Simulation summary

crystal & symmetry & case & functional & remark & result \\
\hline
gas-phase ligand exchange between SnCl₂ and Zn(C₂H₅)₂ to form Sn(C₂H₅)Cl and Zn(C₂H₅)Cl & - & - & PW6B95-D3(BJ)//ωB97X-D3(BJ) & not checked against measurements & enthalpy of reaction at 298 K -6.2 kJ/mol \\
clean Si(001)-(2×1) & - & reaction Si2H6(g) → Si2H5* + H* (dissociative adsorption; Si2H5 goes to the Si atom and H to the As atom) at the two atoms of one dimer (bare Si and bare As), 2.36 nm² supercell & transition-state theory on HSE06-D3(BJ)//r2SCAN+rVV10 & r2SCAN+rVV10 missed its lab check on barriers; a lower path may exist; its electronic state is in doubt & lg(r/s⁻¹) per free surface site, gas → TS, 1 Torr, 400 °C -0.6; lg(r/s⁻¹) per free surface site, gas → TS, 1 Torr, 600 °C 0.1; lg(r/s⁻¹) per free surface site, gas → TS, 1 Torr, 800 °C 0.5; lg(r/s⁻¹) per free surface site, gas → TS, 1 Torr, 1000 °C 0.9; log10 of the rate constant in s⁻¹ from the adsorbed state at 400 °C 4.1; log10 of the rate constant in s⁻¹ from the adsorbed state at 600 °C 6.0 \\
surface step MoI₂* + H* → MoI* + HI* on the (110) face of molybdenum & - & - & harmonic transition-state theory on optB88-vdW//rev-vdW-DF2 & the same calculation in rev-vdW-DF2 missed its lab check on barriers; a bond is so stretched that an adsorbate may be little more than its pieces; no saddle, and the path may rise further & base-10 logarithm of the per-site forward rate constant in s⁻¹ at 200 °C and unit coverages -11.5; base-10 logarithm of the per-site forward rate constant in s⁻¹ at 300 °C and unit coverages -7.1; base-10 logarithm of the per-site forward rate constant in s⁻¹ at 400 °C and unit coverages -3.9 \\
silicon-rich amorphous SiN:H containing 13 at.% hydrogen (modeled as Si₅₂N₅₆H₁₆) & - & reaction Si-N + H2O → Si-OH + H-N of one molecule with one Si-N bond, at one 1.73 Å bond picked as typical, with the attacked Si bonded to 1 H, 2 N and 1 Si, and the leaving N to 3 Si at angles of 108° and 127° to the bond & PBE0-D3(BJ) on r2SCAN+rVV10 geometries & barely checked against measurements; the glass is a bond-switching model; other bonds change too; probably about 0.2 eV too low, to judge by coupled cluster on molecules; includes the molecule's move from another atom, where it may react more easily; the attacked bond doesn't fully break & reaction barrier measured from the molecule's most stable state beside the bond 1.90 eV \\
Al₇InN₈ & Cm, no. 8 & In-site Mg, ordered alloy & DFT-HSE06 & the host's gap may be too narrow; not checked against measurements & (0/-1) CTL above the VBM 0.65 eV; (0/-1) CTL below the CBM 3.90 eV \\
a-Al₂O₃ slab with 7.2 surface OH per nm² & - & reaction OH* + FC6H4NH2 → C6H5FN* + H2O, surface cell area 1.11 nm², p = 10 Pa & transition-state theory on ωB97M-V//r2SCAN+rVV10 & not checked against measurements; one patch of a glass that a learned potential made; the slab has a lower form & Ea,des of the gaseous product at 250 °C (Arrhenius) 0.37 eV; log10(k_des/s⁻¹) of the gaseous product at 250 °C 12.0 \\
clean (100) surface of TiN & - & reaction [C6H6N]* + RuCp2 → C5H5* + [C6H6N]Ru(C5H5) (RuCp2 = bis(cyclopentadienyl)ruthenium) at a full inhibitor layer of aniline (bound by aniline → C6H6N* + ½ H2; 4.5 per nm²), less one molecule per cell,, surface cell area 1.78 nm² & optB88-vdW//r2SCAN+rVV10 & not checked against measurements; from a constrained structure, not a true saddle & ΔE‡ relative to the separated reactants 3.57 eV; Ea from the adsorbed state 5.08 eV \\
GaN(101̄0) with all Ga on-top sites singly occupied by NH₂ and all N on-top sites by H & - & band of the symmetric N-H stretch of weakly hydrogen-bonded NH2 bonded to Ga (6 modes per cell), 1.0 nm² surface cell & DFT-PBEsol & - & intensity-weighted band center in the harmonic approximation 3267 cm^-1 \\
defect complex V_O + 2 H near the heterointerface of an amorphous Al₂O₃ film on amorphous InGaZnO₄ & - & 0.7 Å into the a-InGaZnO₄ from interface 2 & HISS & one site in one model; the glass itself may hold the carrier; the passivant doesn't stay bonded at the defect; an unsure charge correction; its depth differs with its charge; the same calculation in HSE06 missed its lab check & trap energy ET − EV for the +4/+2 transition, with respect to the a-InGaZnO₄ valence band 3.38 eV \\
Pd₂B & Pnnm, no. 58 & r²SCAN geometry, c < a < b setting & r2SCAN with spin–orbit coupling & - & product of bulk resistivity and electron mean free path for current along a, with constant mean free path 13.1 ×10⁻¹⁶ Ω m²; (ρ₀λ)_b, constant mean free path 7.82 ×10⁻¹⁶ Ω m²; product of bulk resistivity and electron mean free path for current along c, with constant mean free path 22.4 ×10⁻¹⁶ Ω m²; resistivity-mean free path product ρλ in the constant-λ approximation (from the orientationally averaged conductivity) 12.1 ×10⁻¹⁶ Ω m² \\
reaction between surface-bound ScI₃ and Al that leaves ScI₂ and AlI adsorbed on an Al₃Sc(111) surface terminated by both aluminum and scandium & - & - & r2SCAN+rVV10//rev-vdW-DF2 & the same calculation in rev-vdW-DF2 missed its lab check & activation barrier from reactants adsorbed at infinite separation 0.88 eV \\
aqueous cleavage of the Si-O bond of Si(OH)-O at a bridgehead of the cage Si(OSiH2O)3SiH (a cluster model of SiO2) by HF & - & plus 3 explicit H2O, etchant conc. 1 M, proceeding associatively & PBE0-D3(BJ)/SMD//B3LYP-D4 & this method missed its lab check & effective activation Gibbs energy at 25 °C (maximum rise above the lowest preceding minimum, reactants included) 61.9 kJ/mol; common logarithm of the transition-state theory (TST) rate per bond per second in 1 molar etchant at 25 °C 2.0 \\